First-principles data

Rb2SnSe2O8 [No. 166]
functional: PBEsol
electron band mass: 0.60 m0

Na2PtC6N6 [P-31m], +1.5% biaxial strain in the (0001) plane, other dimensions held
functional: r²SCAN
electron band mass: 3.55 m0

CsGeBiBr6 [No. 149]
functional: r²SCAN
electron band mass: 0.71 m0

Y4Li4Se3STe4 [No. 6]
functional: r²SCAN
remark: doubtful
electron band mass: 1.02 m0